{"compound": "amorphous SiOCN network in which 11% of the atoms are hydrogen (simulation cell Si40O40N18C10H14)", "system": "reaction Si-O + HBr → Si-Br + H-O of one molecule with one Si-O bond, averaged over 3 representative bonds", "method": "PBE0-D3(BJ) on r2SCAN+rVV10 geometries", "remark": "barely checked against measurements; the glass is a bond-switching model; probably about 0.2 eV too low, to judge by coupled cluster on molecules; many such bonds gave no path; at some sites the attacked bond doesn't fully break; at some sites the search may have missed a lower form; at some sites a higher saddle may lie on the way", "reaction barrier measured from the free molecule and the empty glass [eV]": 1.99, "E_act with respect to the molecule's most favorable state next to the bond [eV]": 2.11}